r2SCAN+U predicts that Cs2CaU2O7 (I4/mmm) has a conduction-band effective mass of 5.30 m0. r²SCAN gives Sr$_{8}$AuZn$_{2}$ intermetallic (P-1, triclinic) a NN Sr–Au separation of 3.06 Å and a NN Sr–Zn separation of 3.23 Å.